| crystal | symmetry | method | density of states within about 0.4 eV of the Fermi level [states/eV per atom] |
|---|---|---|---|
| Sn4S2Se5Te | P3m1 | HSE06 hybrid DFT | 0.119 |